At the DFT-HSE06 level, an N vacancy near the SiO₂/polar-Al₀.₂₅Ga₀.₇₅N interfaces (depth 5.8 Å in Al₀.₂₅Ga₀.₇₅N, interface 2 = N-polar (0001̄) Al₀.₂₅Ga₀.₇₅N meeting SiO₂, 2 Al + 2 Ga nearest neighbours) (remark: one site in one model; a metastable level; includes a wider rearrangement of the stack; this method missed its lab check) shows a +2/+1 trap level above the Al₀.₂₅Ga₀.₇₅N valence band edge of 0.72 eV, a conduction band minimum of Al₀.₂₅Ga₀.₇₅N minus the (+2/+1) charge transition level of 3.00 eV, an Et − Ev (+2/+1), a-SiO₂ of 1.68 eV and an EC − Et (+2/+1, a-SiO₂) of 5.79 eV.